Calculated properties

r²SCAN gives a L12 Ni3Fe(311) slab (space group Pm-3m, cubic) (6.3-Å-thick slab) a net magnetic moment μ of 1.34 μ_B/atom.